Calculated properties

a mean-field microkinetic model on r2SCAN+rVV10//rev-vdW-DF2 (worse than guessing on published processes) run on thermal ALD of CuAl on Al/Cu-terminated η2-CuAl(001) (axes b < c < a) from [CuI]3, then Al(CH3CH(CH2)CH3)3, doses: 10 Pa for 2 s then 100 Pa for 10 s, with 5 s purges (remark: this model missed its lab check; growth may be false or begin too cold, as the functionals may put it too far downhill; growth from the precursor alone may be false; unlimited, CVD-like growth from an endless supply of gas, off the film's composition; the co-reactant alone keeps depositing its own metal) finished: net Al growth per cycle (300 °C) = 350000 atoms/nm², net Cu growth per cycle (300 °C) = 2600 atoms/nm², net Al growth per cycle (400 °C) = 5.8e+06 atoms/nm², net Cu growth per cycle (400 °C) = 42000 atoms/nm²